DFT results

With PET-OMat-S (machine-learned potential), we obtain for Fe2Pt2Ni7 [C2/m] an atomic volume of 12 Å^3/atom.
With HSE06, we obtain for TaCa6SO7 [F-43m] an average DOS within approximately ±0.4 eV of the Fermi level of 0.270 states/eV per atom.